Computed values

Calculations on ScGeSbTe₃Se in Pm with rev-vdW-DF2 yield an energy of mixing from ScGeSbTe4 and ScGeSbSe4 in the R3m structure of 7.146 meV/atom.